DFT results

an O vacancy near the interface of Al2O3 on GaN(0001), 0.8 Å into the amorphous Al2O3 from interface 1, the Ga face, (0001), of GaN against Al2O3 / HISS (remark: one site in one model; a metastable level in HSE06; the same calculation in HSE06 missed its lab check) / transition level above valence band of GaN (+1/0) 2.29 eV
vacant N site near the interface of SiO2 on both polar faces of GaN, depth 1.3 Å in GaN, interface 1 = Ga-polar (0001) GaN meeting SiO2, 4 Ga nearest neighbours / TASK (remark: one site in one model; the defect moves or rebonds away from this site; includes a wider rearrangement of the stack; not converged with the cell's size; the same calculation in HSE06 missed its lab check) / transition level above valence band of GaN (+3/+1) 1.33 eV